Q: What does r2SCAN give for Hf2Si on top of Si(110), with interfacial Ge?
A: The interfacial energy γ is 1.02 J/m².

Q: What does r2SCAN give for PdGa5 on top of β-Ga2O3(100)?
A: The interfacial energy γ is 1.05 J/m².

Task: estimate the r2SCAN result for NiP on top of ZnO(0001).
Answer: interfacial energy γ 1.09 J/m²

Q: What does r2SCAN give for CoAl on Si(001)?
A: The interfacial energy γ is 1.01 J/m².

Q: What does r2SCAN give for CuAl2 on top of c-BN(001)?
A: The interfacial energy γ is 2.36 J/m².

Q: What does r2SCAN give for CoSi2 on top of BP(110)?
A: The interfacial energy γ is 1.77 J/m².

Task: estimate the r2SCAN result for YSi on top of GaP(100).
Answer: interfacial energy γ -0.35 J/m²

Q: What does r2SCAN give for Ni3Sn4 on top of AlN(000-1)?
A: The interfacial energy γ is 2.05 J/m².

Task: estimate the r2SCAN result for TiNi2Ga on 4H-SiC(000-1).
Answer: interfacial energy γ 1.78 J/m²

Q: What does r2SCAN give for YC2 on Ge(111)?
A: The interfacial energy γ is -0.11 J/m².

Task: estimate the r2SCAN result for Zr2Ga on top of ZnO(000-1).
Answer: interfacial energy γ -6.06 J/m²

Task: estimate the r2SCAN result for WRh3 on top of SiGe(100).
Answer: interfacial energy γ -0.42 J/m²

Task: estimate the r2SCAN result for Ta2Ni on top of H-terminated diamond(100).
Answer: interfacial energy γ 3.00 J/m²

Q: What does r2SCAN give for CoSi on top of AlGaN2(0001)?
A: The interfacial energy γ is 1.90 J/m².

Task: estimate the r2SCAN result for Ti3Sb on top of SiGe(100).
Answer: interfacial energy γ 0.18 J/m²

Task: estimate the r2SCAN result for V2AlC on top of AlGaN2(0001).
Answer: interfacial energy γ -0.02 J/m²